formula, space group, theory, formation energy [eV per atom]
orthorhombic NbTi3N4, Pmmm, MACE-MPA-0 (machine-learned potential), -1.58